{"compound": "HfZrN2", "space_group": "P4/mmm", "system": "+1.6% biaxial strain in the (001) plane", "method": "DFT-PBEsol", "density of states within about 0.2 eV of the Fermi level [states/eV per atom]": 0.316, "mean Fermi velocity [10⁵ m/s]": 9.939, "energy relative to the unstrained cell [meV/atom]": 10.75, "mean in-plane stress, positive in tension [GPa]": 9.498}
{"compound": "monoclinic CsFeV2O7", "space_group": "P2/c, no. 13", "method": "PBE+U", "volume [Å³ per atom]": 14.2}
{"compound": "Mg2Cd4Se3Te3", "space_group": "P3m1", "system": "on the lattice of Mg2Zn4Se3Te3", "method": "DFT-PBEsol", "mean distance to the nearest neighbour [Å]": 2.542, "mean distance from the Cd site to its 4 nearest neighbours [Å]": 2.602}
{"compound": "tetragonal copper gallium diselenide (CuGaSe2)", "space_group": "I-42d, no. 122", "system": "fixed CuInSe2 cell", "method": "DFT-PBEsol", "calculated band gap [eV]": 0.00, "experiment": "unstrained CuGaSe2 (I-42d): band gap 1.6 eV"}
{"compound": "rhombohedral V2MnCoSb2", "space_group": "R3m, no. 160", "method": "PBE+U", "volume [Å³ per atom]": 16.5}
{"compound": "IrPt2NiAl4", "space_group": "Pmm2", "method": "DFT-PBEsol", "density of states within about 0.2 eV of the Fermi level [states/eV per atom]": 0.336}
{"compound": "TiReFeRh", "space_group": "P4mm", "method": "DFT-PBEsol", "magnetic moment [μB per atom]": 0.37}
{"compound": "trigonal Sn2Ge2S7Se", "space_group": "P3m1, no. 156", "system": "under an applied pressure of 8 GPa", "method": "PBE+D3(BJ)", "change in volume [%]": -13.64}
{"compound": "hexagonal WSiC2", "space_group": "P63mc, no. 186", "method": "DFT-r2SCAN", "density of states within about 0.2 eV of the Fermi level [states/eV per atom]": 0.331}
{"compound": "CdZnO2", "space_group": "P3m1", "system": "on the lattice of MgZnO2", "method": "HSEsol", "calculated smallest direct gap [eV]": 1.435}
{"compound": "pre-perovskite lead titanate", "system": "+1.5% equibiaxial strain in (001)", "method": "DFT-PBE", "strain normal to the (001) plane [%]": -0.755}
{"compound": "Ba2NbSnO6", "space_group": "P4/mmm", "system": "-1.5% biaxial strain in the (001) plane", "method": "DFT-PBE", "lattice constant a [Å]": 4.139, "lattice constant c [Å]": 8.569, "density [g/cm³]": 6.587, "mean distance to the nearest neighbour [Å]": 2.215, "shortest distance from Nb to its first shell of neighbours [Å]": 1.981, "longest distance from Nb to its first shell of neighbours [Å]": 2.069}
{"compound": "monoclinic Co3NiSi8", "space_group": "C2/m, no. 12", "system": "+0.5% equibiaxial strain in (001)", "method": "DFT-PBE", "volume [Å³ per atom]": 12.9}
{"compound": "Ge3C", "space_group": "P-4m2", "method": "GFN1-xTB (tight binding)", "volume [Å³ per atom]": 18.3}
{"compound": "TaReS4", "system": "sheet", "method": "DFT-PBE", "electron affinity [eV]": 4.31}
{"compound": "monoclinic MnFeGe2", "space_group": "P21, no. 4", "system": "-0.8% uniaxial deformation along [100]", "method": "PET-OMat-S (machine-learned potential)", "energy relative to the unstrained cell [meV/atom]": 0.464, "uniaxial stress, positive in tension [GPa]": -1.417}